Computed values

crystal & space group & case & functional & remark & result \\
\hline
monoclinic O2Zr & - & N-for-O substitution adjacent to an Y-for-Zr substitution, charge -1, spin 1/2, on the O site with 4 Zr at a mean 2.21 Å, about C1 symmetry, nucleus: Zr with 6 O at 2.07 to 2.25 Å and 1 N at 2.25 Å, 2.25 Å from the atom with the most spin & HSE06 & this charge is never the stable one & Voronoi atomic spin population ρ -0.008 electrons; net s-electron spin within the atom's projector augmented-wave sphere -0.003 electrons; Np↑ − Np↓ in the atom's PAW sphere -0.001 electrons; d-orbital spin population in the atom's PAW sphere -0.007 electrons \\
rhombohedral AlLaO3 & R-3c, no. 167 & N-for-O substitution, μ_tot(q = +4) = 1 μB, μ_tot(q = +3) = 0 μB & DD-r2SCAN & it has rearranged away from the named sites & generalized coordinate change ΔQ, charge states +4/+3 2.90 amu^½ Å; max. atomic displacement, +4/+3 0.24 angstrom \\
amorphous oxide with a metal composition of In:Ga:Zn = 2:3:1 & - & O atom (bonded to 2 In and 1 Ga; 3.34 Å from the defect) at interstitial H (charge -1; as H on metal; nearest metals Zn at 1.6 Å, Zn at 1.8 Å, In at 2.6 Å, Ga at 3.1 Å and Ga at 3.4 Å) & LAK on r2SCAN geometries & such values missed their lab check; a learned potential made the glass; usually not the lowest form at this charge; includes a lasting rearrangement of the glass & electric quadrupole coupling constant C_Q of the O-17 nucleus 5.48 MHz \\
amorphous In-Ga-Zn oxide (In:Ga:Zn = 1:4:1) & - & O atom (neighbours Ga at 1.86 Å (which has 4 O), Ga at 1.87 Å (4 O), In at 2.10 Å (4 O); 2.46 Å from the defect) at interstitial H (charge -1; as H on metal; nearest metals Ga at 1.8 Å, In at 1.9 Å, Ga at 2.8 Å, Ga at 3.0 Å and Zn at 3.2 Å) & r²SCAN & such values missed their lab check; a learned potential made the glass; usually not the lowest form at this charge & electric quadrupole coupling constant C_Q of the O-17 nucleus 3.19 MHz; quadrupole asymmetry parameter η 0.37 \\
α-cristobalite SiO2(101) surface with 4.9 single silanol groups/nm² & - & reaction Zr-O-H* + LaCp3 → Zr-O-La(C5H5)2* + CpH (next cycle's ligand exchange; following O-H* + ZrCl4 → O-ZrCl3* + HCl and then O-ZrCl3* + H2O → O-ZrCl2(OH)* + HCl and then O-ZrCl2(OH)* + H2O → O-ZrCl(OH)2* + HCl and then O-ZrCl(OH)2* + H2O → O-Zr(OH)3* + HCl; the grafted Zr is bonded to one O and one OH of the surface), calculated in a cell of 1.63 square nanometers & HSE06-D3(BJ)//r2SCAN+rVV10 & not checked against measurements & energy of adsorption of the unreacted species (exothermic taken as negative) -1.54 eV; reaction energy from separated reactants to separated products -0.67 eV; reaction energy at the best site found, after byproduct desorption and relative to the separated reactants -0.94 eV; energy of reaction with all products still adsorbed, relative to the isolated reactants -1.41 eV; desorption energy E_des of the gaseous product 0.74 eV \\
reaction Rh(acac)(CO)2* + H* → Rh(CO)2* + Hacac* on Rh(211) precovered with 11.2 H per nm² & - & 1.78 nm² cell, Hacac: acetylacetone (enol), acac: acetylacetonate & harmonic transition-state theory on r2SCAN+rVV10//rev-vdW-DF2 & the same calculation in rev-vdW-DF2 missed its lab check on clean surfaces' barriers; the barrier may be too low, as DFT didn't follow the whole path; DFT didn't follow the whole path; the slab's lower magnetic state isn't used; may be too fast, as any rise to the separated fragments isn't counted & common logarithm of the rate constant of the forward reaction in s⁻¹ per site, at 200 °C and unit coverages 7.8; common logarithm of the rate constant of the forward reaction in s⁻¹ per site, at 300 °C and unit coverages 8.8; common logarithm of the rate constant of the forward reaction in s⁻¹ per site, at 400 °C and unit coverages 9.5 \\
a single Y adatom on monolayer WS2 & - & - & r2SCAN+rVV10 & - & dTS(ad–S), shortest, lowest-barrier hop 2.51 angstrom; perpendicular height at the transition state for the most favourable hop, referenced to the clean surface's highest atom 1.79 angstrom; Bader charge at the saddle point of the lowest-barrier hop 1.24 e; Hirshfeld spin moment (absolute value) of the diffusing adatom at the top of the lowest hopping barrier 1.22 μ_B \\
HfO2-on-SiO2 double layer on Si(110) & - & Si dangling bond (backed by three Si, a centre of the Pb family) near the interface, 0.6 Å into the Si from interface 4, the lower (110) face of Si against SiO2, total charge 0, reaction: Si• + H2 → Si-H + H & HSE06 & one path at one site in one model; the released atom ends up bonded, not free; this method missed its lab check & ETS − EIS 0.96 eV; reverse barrier 0.94 eV; energy of reaction (final minus initial state) 0.02 eV \\
reaction Ir(cod)(Cp)* + O* → Ir(cyclo[CCHCHCHCH])(cod)* + OH* on Ir(111) precovered with 7.4 O per nm² & - & 1.61 nm² cell, cod: 1,5-cyclooctadiene & harmonic transition-state theory on RPBE//rev-vdW-DF2 & a lower path, on which other bonds change too, may exist; may be too fast, as any rise to the separated fragments isn't counted & common logarithm of the rate constant of the forward reaction in s⁻¹ per site, at 200 °C and unit coverages 5.5; common logarithm of the rate constant of the forward reaction in s⁻¹ per site, at 300 °C and unit coverages 6.8; common logarithm of the rate constant of the forward reaction in s⁻¹ per site, at 400 °C and unit coverages 7.8 \\
adsorbate-free cubic-phase TaN(100) with structural distortion & - & surface Ta atom (bonded to 5 N, and to C of the adsorbate; 2.6 Å below the adsorbate-free surface's top heavy atom) beside reacted CF (split into C (on N and Ta) and F (on Ta)), areal coverage of 0.65 per square nanometer & RPBE ΔSCF on r2SCAN+rVV10 geometries & its lab check passed, but had no case like this; the thin slab distorts; the surface is metastable, as it has a lower form; the slab is probably too thin, so it may be 0.4 eV off; other products may be lower & EB(Ta 4f7/2) − EB(substrate Ta 4f7/2) -0.62 eV \\
Os & P6_3/mmc, no. 194 & N at a vacancy trap site, vacancy creation plus N insertion from a N2 gas reservoir, N–Os coordination number 3 & r2SCAN+rVV10 on rescaled r2SCAN geometries & not checked against measurements & solution energy E_sol excluding zero-point energy 4.42 eV; solution energy including r2SCAN zero-point energy 4.44 eV \\
a free-standing (001) film of 6 cation layers cut from polar orthorhombic (Pca21) Hf0.5Zr0.5O2 & - & polar axis c, Hf and Zr in alternate planes, 1×2 cell, with 2 × (OH⁻ added on the positive face and H⁺ added on the negative face), doped with 2 In for Hf and 1 O vacancy per 53 Å² cell, dopants in the middle layers & r2SCAN on r2SCAN+rVV10 geometries & not checked against measurements; includes a rearrangement of a face; sensitive to the arrangement of H; its sign can depend on which middle layer the dopants took & doping-induced shift of the vacuum level at the positive polar face relative to that at the negative polar face -1.26 eV \\
zinc-blende GaP & F-43m & Li on Ga's site, charge -1, spin 1/2, about C3v symmetry, nucleus: P with 4 Ga at 2.36 to 2.38 Å, 3.75 Å from the atom with the most spin, mean of 3 alike & PBEsol on HSE06 geometries & - & Voronoi atomic spin population ρ 0.041 electrons \\
monoclinic HfO2 & P21/c & Ca on Hf's site next to Ti on Hf's site, charge -1, spin 1/2, about C1 symmetry, nucleus: Ca with 7 O at 2.19 to 2.53 Å, part of the defect, 4.51 Å from the atom with the most spin & HSE06 & this charge is never the stable one & CQ(⁴³Ca) -4.99 MHz; η 0.68; Voronoi atomic spin population ρ 0.006 electrons; net s-electron spin within the atom's projector augmented-wave sphere 0.001 electrons; Np↑ − Np↓ in the atom's PAW sphere 0.001 electrons; d-orbital spin population in the atom's PAW sphere 0.002 electrons \\
hydroxyl-terminated beta-Ga2O3 (010) surface carrying 5.8 OH/nm² at terminal sites and 5.8 OH/nm² at bridging sites & - & adsorbed product of the step O-ZnEt* + H2O → O-Zn(OH)* + C2H6 (earlier: ZnEt2 binds at O-H and loses Et as C2H6), areal coverage of 0.73 per square nanometer & r2SCAN on r2SCAN+rVV10 geometries & the product may have lower forms & adsorption-induced vacuum level shift ΔE_vac (relative to the surface without adsorbate) -0.44 eV \\
gaseous HfCp2(OH) & - & name: bis(cyclopentadienyl)(hydroxo)hafnium & binary-encounter-Bethe (BEB) theory on G0W0 levels//ωB97X-D3(BJ) & not checked against measurements & maximum total electron-impact ionization cross section 32.1 Å²; electron energy at which the ionization cross section peaks 70 eV \\
initially bare GaAs(110), after adsorbing 2.2 O per nm² & - & 1.35 nm² cell & r2SCAN+rVV10 & a rebuilt layer, which a real surface needn't reach; from a provisional projection & initial mean ICOHP of intact Ga–As backbonds, surface Ga later bonded to 2 added O -5.40 eV; ICOHP_avg,after of retained Ga–As back bonds for surface Ga coordinated by 2 added O -4.79 eV \\
clean Ru(0001) & - & Cl atom (bonded to Si) of intact adsorbed SiMeCl3, areal coverage of 0.99 per square nanometer & RPBE ΔSCF on r2SCAN+rVV10 geometries & not checked against measurements; at best metastable, as a reacted form is lower; the hole is probably overscreened in this small cell; a charge-transfer final state, so the main line may lie higher & core-level Cl 2p3/2 binding-energy shift (relative to Cl bonded to Si in gaseous SiMeCl3, after adding the adsorbate-free surface's work function) -0.72 eV \\
NNb & P-6m2, no. 187 & Li diffusion by exchange with a vacancy, substituting for Nb, as a complex with a vacant Nb site & r²SCAN & not checked against measurements & impurity–vacancy binding energy (positive if attractive) 0.55 eV \\
Au2Ca & Imma, no. 74 & - & RPBE + Boltzmann transport & the same calculation in r2SCAN missed its lab check & electron-phonon resistivity at 295 K along [100] 11.9 μΩ-cm; ρb(295 K), phonon-limited 24.3 μΩ-cm; c-axis phonon-limited resistivity at 295 K 14.6 μΩ-cm; orientationally averaged phonon-limited resistivity at 295 K 15.4 μΩ-cm \\
fluorine-terminated silicon (100) in the 2×1 reconstruction (one F at each end of every dimer) & - & one impact of a neutral 50 eV Ar atom, incident 75° off normal, on a line 1.24 Å from F 1.5 Å above the top and 0.74 Å from F 1.5 Å above the top, slab at 0 K, depth measured down from the highest host atom, negative above it & r2SCAN molecular dynamics & one trajectory, not a mean & depth of the projectile at t = 0.8 fs -4.26 angstrom; depth of the projectile at t = 5 fs -4.09 angstrom; depth of the projectile at t = 9.2 fs -3.93 angstrom; depth of the projectile at t = 13.4 fs -3.76 angstrom; depth of the projectile at t = 17.6 fs -3.60 angstrom; depth of the projectile at t = 21.8 fs -3.45 angstrom \\
monoclinic HfO2(001) film on an amorphous SiO2 substrate & - & Si atom (bonded to 4 O at 1.59 to 1.71 Å; 2.3 Å from the defect's centre; 1.5 Å into the amorphous SiO2 from the interface) at interstitial H (charge +1; 3.3 Å into the amorphous SiO2 from the interface) in a stack & r2SCAN ΔSCF on HSE06 geometries & atoms' shifts narrowly missed their lab check; one small model of the interface; the frozen core made Si's shifts 12% too large in test molecules & Si 2p core-level shift with respect to the mean binding energy in the interior of a-SiO2 without the defect 0.86 eV \\
rock-salt MgO & - & Sc-for-Mg substitution adjacent to a Ti-for-Mg substitution, charge +1, spin 1, about C2v symmetry, nucleus: O with 4 Mg at 2.07 to 2.16 Å, 1 Sc at 2.11 Å and 1 Ti at 2.15 Å, 2.15 Å from the atom with the most spin, mean of 2 alike & r2SCAN on HSE06 geometries & in a test radical the isotropic part was over 25% off the all-electron value & a_iso(¹⁷O) -0.73 MHz; anisotropic part b of the ¹⁷O hyperfine interaction (A∥ = a_iso + 2b) 1.74 MHz \\
TS of H3O⁺-assisted aqueous acid hydrolysis of the Zr–O bond in the Zr(OH)3–OZr(OH)3 cluster model of ZrO2 & - & 4 further explicit waters, etchant at 1 mol/L, hydrolysis; at this point: Zr-O breaks & ωB97M-V/SMD//B3LYP-D4 & - & Wiberg bond index (WBI) for the Zr-O bond to the departing group 0.06; charge of the central Zr in Knizia's intrinsic atomic orbital scheme 1.80 e; charge of the departing O atom in the intrinsic atomic orbital basis -0.80 e \\